HSE gives Pb4SnS5(100) surface [#87] (thickness t = 4.6 Å) an avg. NN distance rNN of 2.712 Å, a distance between the top and bottom atomic planes of the slab of 3.709 Å and a min. internuclear distance of 2.637 Å.
HSE predicts that SnZrS3(010) surface [#62] (thickness t = 3.7 Å) has an avg. NN distance rNN of 2.428 Å, a distance between the top and bottom atomic planes of the slab of 2.796 Å and a min. internuclear distance of 2.371 Å.
r²SCAN gives InAlBSb3(010) surface [#8] (thickness t = 6.2 Å) an avg. NN distance rNN of 2.443 Å, a distance between the top and bottom atomic planes of the slab of 4.907 Å and a min. internuclear distance of 2.246 Å.
r²SCAN gives FrVTe2(100) surface [#15] (thickness t = 11.3 Å) an avg. NN distance rNN of 2.935 Å, a distance between the top and bottom atomic planes of the slab of 10.48 Å and a min. internuclear distance of 2.597 Å.
GGA-PBEsol predicts that a (100)-cut slab of ScPd5Ag2 (~8 Å slab cut parallel to {110} of the tetragonal parent structure, with Au occupying the outermost Ag sites) has an avg. NN distance rNN of 2.721 Å, a thickness between the outermost atoms of 6.014 Å and a distance from a substituted site to the nearest host atom in the film of 2.793 Å.
r2SCAN+D3(BJ) predicts that a 2D form of InGaSe3 [#36] (1L) has an avg. NN distance rNN of 2.460 Å, a thickness between the outermost atoms of 7.541 Å, a cell parameter a of 3.918 Å and a cell length b of 6.462 Å.
r²SCAN gives KCrS2(11-20) surface [#164] (thickness t = 7.2 Å) an avg. NN distance rNN of 2.503 Å, a distance between the top and bottom atomic planes of the slab of 6.522 Å and a min. internuclear distance of 2.268 Å.
r²SCAN gives alpha-Co2Si(110) surface (thickness t = 7.3 Å) an avg. NN distance rNN of 2.287 Å, a distance between the top and bottom atomic planes of the slab of 6.886 Å and a min. internuclear distance of 2.223 Å.